Within rev-vdW-DF2//r2SCAN+rVV10, the ligand transfer O* + SF4 → O-SF3* + F*, which hands F to a top Cu atom (originally bonded to 1 O) on bare Cu2O(111) (1.24 nm² cell) (remark: not checked against measurements; its electronic state is in doubt; other bonds change too) is found to have a reaction energy with the separated reactants as the zero of energy of -1.90 eV. One HF molecule in amorphous Si₃₆F₈O₆₈ representing fluorosilicate glass (SiOF) with 7 at.% F (at one cell's bottleneck, in a ring of 7 Si and 7 O atoms, centred 2.06 Å from the nearest atom of the undisturbed glass, closest contact H to O 1.77 Å) was studied in r2SCAN+rVV10 (remark: not checked against measurements; the glass is a bond-switching model), where its permeation barrier (highest point on the lowest-barrier path through the glass, relative to the free gas) equals -0.05 eV, its diffusion barrier (highest point on the lowest-barrier path through the glass, relative to the lowest-energy site) equals 0.45 eV and its ΔZPE (permeation barrier) equals 0.07 eV.